{"formula": "N adatom on Cu(110)", "xc": "r²SCAN+rVV10", "remark": "this method missed its lab check on barriers", "hopping diffusion barrier E_hop along the lowest-barrier direction [eV]": 0.396, "adatom migration barrier for hopping in the second most favourable direction [eV]": 1.042}
{"formula": "Rh adatom on Ru(0001)", "xc": "RPBE", "remark": "the same calculation in r2SCAN+rVV10 missed its lab check on barriers", "hopping diffusion barrier E_hop along the lowest-barrier direction [eV]": 0.367}
{"formula": "isolated Cu adatom on 2 ML of pseudomorphic Nb on W(110)", "xc": "r²SCAN+rVV10", "remark": "not checked against measurements; the added element's arrangement is assumed", "hopping diffusion barrier E_hop along the lowest-barrier direction [eV]": 0.258}
{"formula": "Mo adatom (single) on Mo(110), top layer Mo_3Ir in composition", "xc": "DFT (PBEsol)", "remark": "not checked against measurements; the added element's arrangement is assumed", "hopping diffusion barrier E_hop along the lowest-barrier direction [eV]": 1.118, "adatom–surface atom exchange barrier, E_ex [eV]": 1.807}